DFT results

rhombohedral ordered LiTa0.5Nb0.5O3 (R3), Nb-on-Ta antisite defect
functional: r2SCAN with HSE06 band edges
remark: further charges may be stable
E(4+/3+) - E_VBM: 0.89 eV
E_CBM - E(4+/3+): 4.21 eV
E(3+/0) - E_VBM: 0.91 eV
E_CBM - E(3+/0): 4.19 eV
E(0/1-) - E_VBM: 4.57 eV
E_CBM - E(0/1-): 0.54 eV

tetragonal zirconia, interstitial Co atom
functional: HSE06 hybrid DFT
remark: further charges may be stable
E_ZPL (hole capture, initial charge +1): 3.29 eV
relaxation energy for hole capture in charge state +1: 0.96 eV
mean phonon energy E_ph for capture of a hole by the +1 charge state: 60 meV
HR factor S, lower limit (h⁺ capture, charge state +1): 15.9
classical activation barrier to radiationless hole capture at a centre of charge +1: 1.42 eV
luminescence peak if a centre of charge +1 captures a hole radiatively: 2.33 eV

orthorhombic rubidium titanyl phosphate (Pna2_1), substitutional Ga on the Ti site, site 4a at 0.25 0.76 0.82, in the growth that favours it most
functional: r2SCAN with HSE06 band edges
defect formation energy at the valence band maximum (q = +1): 0.54 eV
defect formation energy at the valence band maximum (q = 0): 1.45 eV
defect formation energy at the valence band maximum (q = -1): 2.75 eV

monoclinic Ga2MgO8V3 (C2/m), (110) surface, V-terminated, with Ga beneath, from the bulk band edges
functional: HSE06 hybrid DFT
ionization potential: 4.7 eV

tetragonal AgCu2Se4Ta (P-42m), substitutional F on the Se site
functional: r2SCAN+rVV10 with HSE06 band edges
unpaired electron number in the q = +1 state: 0.00
unpaired electron number in the q = 0 state: 1
unpaired electron number in the q = -1 state: 0.00

NaDySe2 (R-3m), Na vacancy
functional: HSE06 hybrid DFT
remark: further charges may be stable; 4f levels left out
E(0/1-) - E_VBM: 0.06 eV
E_CBM - E(0/1-): 2.56 eV

GaN0.933Sb0.067 (F-43m), random alloy
functional: r2SCAN meta-GGA
formation energy per atom: -0.5 eV atom⁻¹

trigonal Ba2Fe3LaO9 (P-3m1), (01-12) surface, terminated by half a plane of O, with BaFeO and 2 O beneath
functional: r2SCAN meta-GGA
workfunction: 4.3 eV

Ca3Al2P4 (C2/c), Al on Ca's site, site 4e at 0 0.1 0.25
functional: r2SCAN with HSE06 band edges
unpaired electron number in the q = +1 state: 0.00
unpaired electron number in the q = 0 state: 1
unpaired electron number in the q = -1 state: 0.00

CaTaO2N (Pmc21), (100) surface, ending in N over Ta and, on the other side, ending in CaO over N
functional: r2SCAN meta-GGA
γ_avg: 1.47 J/m^2
offset of occupied surface levels above the VB edge: 0.93 eV
mean tensile surface stress τ (in-plane average): -0.1 N/m

triclinic Cu3GaO14V4 (P1), (01-1) surface, terminated by 3 O, with Cu, O and Ga beneath and, on the other side, terminated by 3 O, with Cu, O and Cu beneath
functional: r2SCAN+U
γ_avg: 0.48 J/m^2
mean tensile surface stress τ (in-plane average): 1.4 N/m

cubic LaP3Sr3 (P2_13), (110) surface, P-terminated, with SrLaP2 beneath, from the bulk band edges
functional: HSE06 hybrid DFT
electron affinity (EA): 2.2 eV